Calculated properties

Q: What does r2SCAN+U give for HfWO4 (I41/amd)?
A: The mean free path at which the normalized cumulative κ_ph reaches 0.5 at 300 K in r²SCAN+U BTE calculations is 24.0 nm and the 4-phonon to total scattering rate ratio τ_4ph⁻¹/τ_tot⁻¹ for heat-carrying modes (phonon BTE, r2SCAN+U, 300 K) is 5.0 %.

Task: estimate the r2SCAN+U result for FeAs2O6 (P-31m).
Answer: mean free path at which the normalized cumulative κ_ph reaches 0.5 at 300 K in r²SCAN+U BTE calculations 42.4 nm and 4-phonon to total scattering rate ratio τ_4ph⁻¹/τ_tot⁻¹ for heat-carrying modes (phonon BTE, r2SCAN+U, 300 K) 4.3 %

Task: estimate the r2SCAN+U result for MgFe3Cr8O16 (P-4m2).
Answer: mean free path at which the normalized cumulative κ_ph reaches 0.5 at 300 K in r²SCAN+U BTE calculations 166.5 nm and 4-phonon to total scattering rate ratio τ_4ph⁻¹/τ_tot⁻¹ for heat-carrying modes (phonon BTE, r2SCAN+U, 300 K) 8.0 %

Q: What does r2SCAN+U give for MgV4O10 (P-1)?
A: The mean free path at which the normalized cumulative κ_ph reaches 0.5 at 300 K in r²SCAN+U BTE calculations is 48.3 nm and the 4-phonon to total scattering rate ratio τ_4ph⁻¹/τ_tot⁻¹ for heat-carrying modes (phonon BTE, r2SCAN+U, 300 K) is 5.0 %.

Q: What does r2SCAN+U give for Ni5O6 (C2/m)?
A: The mean free path at which the normalized cumulative κ_ph reaches 0.5 at 300 K in r²SCAN+U BTE calculations is 48.5 nm and the 4-phonon to total scattering rate ratio τ_4ph⁻¹/τ_tot⁻¹ for heat-carrying modes (phonon BTE, r2SCAN+U, 300 K) is 4.2 %.

Q: What does r2SCAN+U give for double perovskite Ba2NiMoO6?
A: The mean free path at which the normalized cumulative κ_ph reaches 0.5 at 300 K in r²SCAN+U BTE calculations is 32.1 nm and the 4-phonon to total scattering rate ratio τ_4ph⁻¹/τ_tot⁻¹ for heat-carrying modes (phonon BTE, r2SCAN+U, 300 K) is 7.1 %.

Task: estimate the r2SCAN+U result for Mn3V2O8 (Cmce).
Answer: mean free path at which the normalized cumulative κ_ph reaches 0.5 at 300 K in r²SCAN+U BTE calculations 37.1 nm, 4-phonon to total scattering rate ratio τ_4ph⁻¹/τ_tot⁻¹ for heat-carrying modes (phonon BTE, r2SCAN+U, 300 K) 5.6 % and Δκ_lat/κ_lat on full isotopic enrichment of every element (r2SCAN+U, 300 K) 0 %

Task: estimate the r2SCAN+U result for Mg2NiTa2O8 (C2/c).
Answer: mean free path at which the normalized cumulative κ_ph reaches 0.5 at 300 K in r²SCAN+U BTE calculations 42.6 nm and 4-phonon to total scattering rate ratio τ_4ph⁻¹/τ_tot⁻¹ for heat-carrying modes (phonon BTE, r2SCAN+U, 300 K) 6.0 %

Q: What does r2SCAN+U give for orthorhombic nickel arsenate?
A: The mean free path at which the normalized cumulative κ_ph reaches 0.5 at 300 K in r²SCAN+U BTE calculations is 80.1 nm, the 4-phonon to total scattering rate ratio τ_4ph⁻¹/τ_tot⁻¹ for heat-carrying modes (phonon BTE, r2SCAN+U, 300 K) is 2.8 % and the κ_L/κ_L,bulk for 50 nm grains at 300 K (r2SCAN+U) is 42 %.

Task: estimate the r2SCAN+U result for RbCrV2O7 (P2/c).
Answer: mean free path at which the normalized cumulative κ_ph reaches 0.5 at 300 K in r²SCAN+U BTE calculations 19.2 nm and 4-phonon to total scattering rate ratio τ_4ph⁻¹/τ_tot⁻¹ for heat-carrying modes (phonon BTE, r2SCAN+U, 300 K) 9.5 %

Q: What does r2SCAN+U give for NiCoV4O12 (C2)?
A: The mean free path at which the normalized cumulative κ_ph reaches 0.5 at 300 K in r²SCAN+U BTE calculations is 7.0 nm, the 4-phonon to total scattering rate ratio τ_4ph⁻¹/τ_tot⁻¹ for heat-carrying modes (phonon BTE, r2SCAN+U, 300 K) is 25.3 % and the Δκ_lat/κ_lat on full isotopic enrichment of every element (r2SCAN+U, 300 K) is 0.13 %.

Task: estimate the r2SCAN+U result for Sr2Cu(SeO3)3 (P-1).
Answer: mean free path at which the normalized cumulative κ_ph reaches 0.5 at 300 K in r²SCAN+U BTE calculations 17.0 nm and 4-phonon to total scattering rate ratio τ_4ph⁻¹/τ_tot⁻¹ for heat-carrying modes (phonon BTE, r2SCAN+U, 300 K) 12.6 %